DFT results

crystal & space group & functional & remark & formation energy per atom [eV per atom] \\
\hline
LaYLu2O6 & P-3m1 & r2SCAN & doubtful: it includes the strain energy of another functional's geometry & -3.80 \\
FeCo$_{2}$Pt & P$\bar{6}$m2 & PBEsol & - & 0.07 \\